First-principles data

Within r2SCAN, F at a vacancy trap site in aluminium (Al) (Fm-3m, cubic) (F next to 3 Al, including the vacancy's formation, F taken from HF with release of H2) (remark: not checked against measurements) is found to have an E_sol (no ZPE) of 0.37 eV and a solution energy E_sol including zero-point energy of 0.30 eV.

SiH(NMe2)3 adsorbed on α-cristobalite SiO2(101) with 4.9 Si-CH3 per nm² (coverage 0.61 per nm², intact) was studied in r2SCAN+rVV10, where its energy cost of deforming the surface to its adsorbed geometry equals 0.02 eV, its adsorbate strain energy (distortion/interaction analysis) equals 0.01 eV, its interaction energy (E_int) of the distorted fragments, adsorbate and surface equals -0.63 eV and its dispersion component of the adsorption energy from the nonlocal correlation functional equals -0.44 eV.

A missing zinc atom paired with a hydrogen interstitial in indium gallium zinc oxide (InGaZnO4) (P2/m, monoclinic) (Ga and Zn ordered in rows, charge 0, spin 1/2, about C1 symmetry, nucleus: Ga with 5 O at 1.87 to 2.11 Å, 1.89 Å from the atom with the most spin) was studied in DD-PBE0 on HSE06 geometries (remark: this charge is never the stable one; the isotropic part lacks core polarization), where its A_iso(⁶⁹Ga) equals -93.1 MHz and its b(⁶⁹Ga) (axial hf term, A∥ = a + 2b) equals -0.91 MHz.

Within RPBE ΔSCF on r2SCAN+rVV10 geometries, a surface Mo atom (bonded to 10 Mo, and to Cl and Mo of the adsorbate; 0.1 Å above the adsorbate-free surface's top heavy atom) beside the adsorbed product of the step MoO2Cl* → MoO2* + Cl* (earlier: MoO2Cl2 dissociates at its bond to Cl) on clean Mo(110) (coverage 0.89 per nm²) (remark: its lab check passed, but had no case like this; the product may have lower forms) is found to have an EB(Mo 3d5/2) (EF = 0, calibrated to one experimental line) of 227.83 eV and a molybdenum 3d5/2 core-electron binding energy shift (ΔCEBE) from the same level in the substrate of -0.07 eV.

Within r2SCAN+rVV10, Ir(111) slab, initially bare, with Cl surface coverage of 3.9 atoms per square nanometre (0.76 nm² cell) (remark: this method missed its lab check on level shifts) is found to have a surface work function of 5.03 eV and a change in work function from the unmodified surface of -0.62 eV.

A surface N atom (bonded to 5 Ti, and to Al of the adsorbate; 0.2 Å above the adsorbate-free surface's top heavy atom) beside intact adsorbed AlCl3 on TiN(100) (clean surface) (coverage 0.86 per nm²) was studied in r2SCAN ΔSCF on r2SCAN+rVV10 geometries (remark: its lab check passed, but had no case like this), where its EB(N 1s) (EF = 0, calibrated to one experimental line) equals 397.35 eV, its nitrogen 1s core-electron binding energy shift (ΔCEBE) from the same level in the substrate equals 0.13 eV, its N 1s CLS in the initial-state approximation, relative to the substrate peak equals -0.05 eV and its N 1s core-level shift from the substrate line (final-state part only) equals 0.18 eV.

the gas-phase abstraction Ru(C2H5)Cp(CO)2 + H → Ru(CH3CH)Cp(CO)2 + H2 was studied in ωB97X-D3(BJ), where its r(C–H) of the reacting bond in the first reactant equals 1.10 Å, its BO_Mayer(C–H) of the reacting bond in reactant 1 equals 0.95, its q_Hirshfeld(Ru) in the first reactant equals 0.33 e and its Hirshfeld partial charge on C at the reaction center of the first reactant equals -0.20 e.

Substitutional phosphorus on the oxygen site in monoclinic hafnium dioxide (P2_1/c, monoclinic) (on the O site with 4 Hf neighbours at a mean 2.20 Å, net spin 1 μB at charge +4 and 0 μB at charge +3) was studied in DD-r2SCAN (remark: it has rearranged away from the named sites; one charge is never the lowest (negative U)), where its (+4/+3) level relative to the valence band maximum equals 2.19 eV and its (+4/+3) level's depth below the conduction band minimum equals 4.39 eV.

The reaction [C6H6N]* + Mo(cht)(CO)3 → [C6H6N]Mo(cht)(CO)2* + CO (Mo(cht)(CO)3 = tricarbonyl(cycloheptatriene)molybdenum) at a full inhibitor layer of aniline (bound by aniline + OH* → C6H6N* + H2O; 4.5 per nm²) on amorphous Al2O3 with 7.2×10¹⁴ OH/cm² (1.11 nm² cell, gas at 10 Pa) was studied in transition-state theory on r2SCAN+rVV10 (remark: not checked against measurements; from a constrained structure, not a true saddle; one patch of a glass that a learned potential made; the final products' energy is unknown; the slab has a lower form; with estimated vibrations), where its log10 of net reaction events per site per second at 150 °C, disregarding competing reactions equals -65.0, its log10 of net reaction events per site per second at 250 °C, disregarding competing reactions equals -53.0 and its log10 of net reaction events per site per second at 350 °C, disregarding competing reactions equals -44.8.

Within r2SCAN, the MnP-type PtSi(010) / 4 atomic planes of hcp Ru(0001) / MnP-type PtSi(010) junction (listed from the bottom up, matched at 3:16:3 surface cells, strained by up to 3.1%, each crystal's close-packed rows turned from the last one's by 8° then 8°) (remark: an idealized interface; a lower structure may exist) is found to have a net Bader charge on the lower PtSi per unit interface area of 0.9 e/nm², a Bader charge per area on the Ru (positive = electron loss) of -1.8 e/nm² and a net Bader charge per area σ_Bader of the upper PtSi of 0.9 e/nm².

sphalerite-structure ZnO:Cd (25 at.% of cations) (stress-free, one quasi-random Zn36Cd12O48 cell) was studied in r2SCAN (remark: not checked against measurements), where its cell parameter a equals 4.675 Å.

Within HISS, an O dangling bond with two Hf back bonds close to the interface of amorphous HfO2 on monolayer WSe2 (1.0 Å into the amorphous HfO2 from interface 2) (remark: one site in one model; shallow levels aren't counted; a metastable neutral radical may be missing) is found to have a stable charge state across the band gap of monolayer WSe2 of -1 e.

Si–N bond cleavage in the silicon oxynitride cluster model Si(NHSiH3)(OSiH3)(OH)-NHSiH3 by F⁻ in aqueous solution (3 further explicit waters, etchant at 1 mol/L, associative path) was studied in LC-ωPBE-D3(BJ)/SMD//B3LYP-D4 (remark: this method missed its lab check), where its Gibbs free energy of association of the separated reactants into the reactant complex at 25 °C equals 28.3 kJ mol⁻¹, its G(TS1) − G(separated reactants) for Si–F formation at 25 °C equals 48.1 kJ mol⁻¹, its Gibbs energy change from the separated reactants to the first intermediate (adduct) at 25 °C equals 29.4 kJ mol⁻¹, its free energy of the hydrogen-transfer transition state TS2 with respect to the isolated reactants at 25 °C equals 73.3 kJ mol⁻¹, its G_rel of intermediate 2 (adduct, 25 °C, reference: reactants at infinite separation) equals 68.9 kJ mol⁻¹ and its Gibbs energy ΔG at 25 °C of transition state 3 (silicon–nitrogen bond cleavage accompanied by hydrogen transfer) referenced to infinitely separated reactants equals 68.8 kJ mol⁻¹.

The reaction RuO4 → RuO3* + O* at a full inhibitor layer of N,N-dimethylaniline (bound by PhNMe2 → C8H10N* + ½ H2; 1.9 per nm²) on clean Ru(0001) (1.57 nm² cell, gas at 10 Pa) was studied in transition-state theory on optB88-vdW//r2SCAN+rVV10 (remark: not checked against measurements; from a constrained structure, not a true saddle; its electronic state is in doubt; other bonds change too; the inhibitors move aside, over an unknown barrier; with estimated vibrations), where its log10 of net reaction events per site per second at 150 °C, disregarding competing reactions equals 4.3, its log10 of net reaction events per site per second at 250 °C, disregarding competing reactions equals 4.3 and its log10 of net reaction events per site per second at 350 °C, disregarding competing reactions equals 4.2.

The band of the rock of SiH2 bonded to Ge and Si (mixed with the rock of SiH3 bonded to Si; one mode per cell) at the reacting site after the step Si2H6(g) → Si2H5* + H* (at two bonded surface atoms (bare Ge and bare Ge)) on otherwise H-saturated Ge(110) surface (1.4 nm² cell) was studied in rev-vdW-DF2 (remark: the product may have lower forms; less sure, as it couples to atoms that were held), where its wave number (harmonic) equals 307 1/cm.

wurtzite-structure GaN with an overall cation-site Sc fraction of 16.7% and the dopants filling adjacent cation layers along c in turn (stress-free, Ga40Sc8N48 cell, uniform polarization reversal through the layered hexagonal structure) was studied in r2SCAN+rVV10, where its c-axis spontaneous polarization, half the polarization change on switching equals 127.6 μC/cm², its mean anion travel with respect to the cation sublattice equals 1.273 Å and its average dynamical charge per anion along the switching path equals -2.95 e.